Calculated properties

| Compound | Method | Remark | Γ_ex per path for adatom exchange with a surface atom at 25 °C [s⁻¹] | Γ_ex per path for adatom exchange with a surface atom at 100 °C [s⁻¹] | Γ_ex per path for adatom exchange with a surface atom at 250 °C [s⁻¹] | Γ_ex per path for adatom exchange with a surface atom at 400 °C [s⁻¹] |
|---|---|---|---|---|---|---|
| a single Mo adatom on Cu(100) with Mo in a quarter of its top layer | transition-state theory on RPBE with PBEsol's prefactor | not checked against measurements; the added element's arrangement is assumed; the prefactor is assumed, and may be tenfold off | 8e+08 | 4.8e+09 | 3.8e+10 | 1.2e+11 |